Calculated properties

A (001) slab of V2Ru2Ga (Cmcm) (slab thickness = 8.3 Å) was studied in optB86b-vdW, where its average DOS within approximately ±0.2 eV of the Fermi level equals 0.909 states/eV per atom. Within v2-sregTM, a (11-20) slab of Ti2V2CN3 (R-3m) (slab thickness = 7.4 Å) is found to have an average DOS within approximately ±0.2 eV of the Fermi level of 0.584 states/eV per atom. Within HSE, a film with its surfaces parallel to the (001) planes of Fe2Pd8Au (thickness t ≈ 12 Å (ordered-cell indices), Ni substitution at the outermost Pd sites) (remark: doubtful: the cells may be in different spin or electronic states, so their differences needn't come from the stated change) is found to have an average DOS within approximately ±0.2 eV of the Fermi level of 0.315 states/eV per atom, a DOS spin polarization near EF of -38.58 % and a maximum local spin moment of 3.814 μ_B. A (100) slab of Nb2Ni (I4/mcm) (slab thickness = 12.3 Å) was studied in HISS, where its average DOS within approximately ±0.2 eV of the Fermi level equals 0.748 states/eV per atom. A (10-10) slab of MgAu2Ga (P63/mmc) (slab thickness = 11.4 Å) was studied in r²SCAN, where its average DOS within approximately ±0.2 eV of the Fermi level equals 0.335 states/eV per atom. A (0001) slab of VMo4 (R-3m) (slab thickness = 4.5 Å) was studied in r²SCAN+SOC, where its average DOS within approximately ±0.2 eV of the Fermi level equals 1.234 states/eV per atom. A nanosheet of Nb2Se3 (P3m1) (2 layers thick) was studied in r²SCAN, where its average DOS within approximately ±0.2 eV of the Fermi level equals 0.455 states/eV per atom. A (100) slab of Fe7Si (I4/mmm) (slab thickness = 5.9 Å) was studied in HISS (remark: doubtful: the cells may be in different spin or electronic states, so their differences needn't come from the stated change), where its average DOS within approximately ±0.2 eV of the Fermi level equals 0.188 states/eV per atom, its DOS spin polarization near EF equals 3.81 % and its maximum local spin moment equals 3.189 μ_B. A (100) slab of Y2Pd2In (P4/mbm) (slab thickness = 11.5 Å) was studied in optB86b-vdW, where its average DOS within approximately ±0.2 eV of the Fermi level equals 0.604 states/eV per atom. A (10-11) slab of Mg4Pt2Ag (R-3m) (slab thickness = 11.5 Å) was studied in r²SCAN (remark: doubtful), where its average DOS within approximately ±0.2 eV of the Fermi level equals 0.347 states/eV per atom. Within GGA-PBEsol, a film with its surfaces parallel to the (110) planes of HfTi2Se (thickness t ≈ 10 Å (ordered-cell indices), Mn substitution at the outermost Ti sites) is found to have an average DOS within approximately ±0.2 eV of the Fermi level of 0.912 states/eV per atom, a DOS spin polarization near EF of -3.60 % and a maximum local spin moment of 3.121 μ_B. ZrTiN (Pmmn) was studied in r²SCAN, where its average DOS within approximately ±0.2 eV of the Fermi level equals 0.676 states/eV per atom. Within LDA, a nanosheet of NbMo2Se6 (Cm) (2 layers thick) is found to have an average DOS within approximately ±0.2 eV of the Fermi level of 0.483 states/eV per atom. Within r²SCAN, U2Co2In (P4/mbm) is found to have an average DOS within approximately ±0.2 eV of the Fermi level of 1.351 states/eV per atom. A film with its surfaces parallel to the (110) planes of Hf2MnRh (t ≈ 9 Å, outermost Mn atoms replaced with Cu) was studied in GGA-PBEsol, where its average DOS within approximately ±0.2 eV of the Fermi level equals 0.624 states/eV per atom. Ta5VMo4 (P4/mmm) was studied in vdW-DF3-opt2, where its average DOS within approximately ±0.2 eV of the Fermi level equals 0.886 states/eV per atom.